DFT results

PBE+D3 run on hexagonal SrLiSn (P63/mmc) (remark: doubtful: it includes the strain energy of another functional's geometry) finished: formation energy per atom = -0.60 eV atom⁻¹
PBEsol run on Cs2SrV4O12 (P4/mmm), F substituting for O (2-fold site), 8.33% F finished: net spin magnetisation per cell = 1 μB, maximum site-projected spin moment = 0.366 μB